1. CdSe2O5 (C2/c): r2SCAN+rVV10 density 4.96 g/cm³, energy above competing phases -2 meV/atom, cohesive energy 3.64 eV/atom
2. ZrP (Fm-3m): r2SCAN+rVV10 density 5.52 g/cm³, energy above competing phases 43 meV/atom, cohesive energy 6.29 eV/atom, states at Fermi level 0.45 per eV per atom; vs lab value: density 5.43 g/cm³ (α, X-ray)
3. Ag14Te (P4/nmm): r2SCAN+rVV10 density 10.18 g/cm³, energy above competing phases 8 meV/atom, cohesive energy 3.13 eV/atom, states at Fermi level 0.28 per eV per atom
4. AgMg3Pd(PO4)3 (C2/c): r2SCAN+rVV10 density 4.34 g/cm³, energy above competing phases 2 meV/atom, cohesive energy 5.30 eV/atom